Calculated properties

Q: What does r2SCAN meta-GGA give for In3Se2 (R-3m)?
A: The modulus of elasticity in shear is 11 GPa and the E is 28 GPa.

Q: What does r2SCAN meta-GGA give for Hf4MnZn3 (P4/mmm)?
A: The modulus of elasticity in shear is 66 GPa and the E is 170 GPa.